Simulation summary

A neutral rhodium vacancy (V_Rh) (site 4 of 4) in SrLa3Rh8 (space group #160) (36-atom cell) was studied in r2SCAN, where its mean outward shift of the defect site's first shell of neighbours equals 0.020 Å and its largest shift of a host atom equals 0.108 Å.
Within r2SCAN, a neutral vanadium vacancy (Vac_V) (site 1 of 4) in HfV8Mo3 (space group #156) (36-atom cell) is found to have a mean outward shift of the defect site's first shell of neighbours of -0.160 Å and a largest shift of a host atom of 0.177 Å.